Calculated properties

Compound  Symmetry  System  Method  Remark  Result
Ta2WS5Se  No. 8  point defect N_S (site 3 of 3), 1 out of 20  HSE06+D3(BJ)  -  substitutional energy 1.8 eV
tetragonal yttrium dicarbide  No. 139  point defect Ge_C, 1 out of 16  PET-MAD-S 1.6 (machine-learned potential)  -  substitutional energy 2.1 eV
GeSc2Te4  No. 82  -  B3PW91  -  calculated bandgap 1.4 eV
Ag2Sn3Se8  No. 12  (110) face, t_film = 13.0 Å  DFT-LDA  -  VBM depth below vacuum 5.4 eV
ScNb2Si2  P4/mbm  (100) surface, 6.9 Å film  r2SCAN meta-GGA  -  surface formation energy 2.6 J/m²
NbWO4  No. 109  -  PET-OMat-S (machine-learned potential)  doubtful: it relaxed to a cell whose proportions differ from the given one's by over 8%  V/N 13 Å³ per atom
CuBSSe  No. 9  (010) face, t_film = 7.2 Å  r2SCAN+SOC  -  calculated bandgap 1.4 eV
AuCu4Sn3  No. 25  point defect Zn_Au, 1 out of 4  GGA-PBEsol  -  substitutional energy 0.0 eV
LiAg3Cl4  I-42m  -  GFN1-xTB (tight binding)  -  C33 42.43 GPa; C44 7.28 GPa; polycrystalline Poisson's ratio ν (Hill average) 0.433; longitudinal wave velocity of the polycrystalline aggregate 3.366 km/s; v_t (polycrystal) 1.159 km/s; θ_D from elastic constants 135.0 K
HfMo2S6  No. 162  -  DFT-LDA  -  calculated bandgap 0.0 eV
Nb4GaGe  No. 124  -  PET-OMAD-S (machine-learned potential)  -  heat of formation -0.4 eV/atom
Mg3RhAl3Si2  No. 157  point defect Si_Mg^{×}, cell size N_atoms = 54  r2SCAN meta-GGA  -  DOS within ~0.4 eV of E_F 0.318 states/eV per atom
Sr2CaWN4  No. 31  point defect Ta_W, 1 out of 4  r2SCAN+D3(BJ)  -  M_tot per cell 0.992 Bohr magnetons; highest spin moment of any atom 0.330 Bohr magnetons
LaSc2Ni  No. 123  (110) face, t_film = 6.9 Å  GGA-PBEsol  -  surface formation energy 1.2 J/m²
Al4Si2SeS  No. 82  -  r2SCAN meta-GGA  -  V/N 22 Å³ per atom
MgRhNiIn  F-43m  -  PET-OMat-S (machine-learned potential)  -  frequency of the lowest Γ-point optical mode (negative values denote imaginary frequencies) 137.1 cm⁻¹